Compound & Space group & System & Functional & Remark & Substitution energy [eV] \\
\hline
Sb3 Y5 & P63/mcm, no. 193 & Pb_{Sb}, 1 out of 12 & OFR2 & doubtful: it includes the strain energy of another functional's geometry & 1.01 \\
B5N4P & Imm2 & O substituting for N (site 2 of 2), 1 in 20 & BEEF-vdW & doubtful: it includes the strain energy of another functional's geometry & 1.23 \\
Au1 Co2 Sc5 & Fmmm, no. 69 & Li_{Au}, 1 out of 4 & r²SCAN+rVV10 & - & 2.65 \\
InGa3Al2N6 & Pmm2 & O substituting for N (site 2 of 4), 1 in 12 & r²SCAN+rVV10 & doubtful: it includes the strain energy of another functional's geometry & -1.24 \\
ordered InSe0.75S0.25 & - & As_{Se} (site 3 of 3) in a sheet, 1 out of 12 & DFT-r2SCAN & - & 1.89 \\
Na5NpO6 & C2/m & Cl substituting for O (site 1 of 2), 1 in 18 & DFT-r2SCAN & - & 0.12 \\
Ba1 Bi1 Pt1 & P-6m2, no. 187 & Cs_{Ba}, 1 out of 8 & SOGGA & - & 2.08 \\
stannite-type Cu2ZnGeTe4 & - & As_{Cu}, 1 out of 8 & PET-OMAD-S (machine-learned potential) & - & 1.84 \\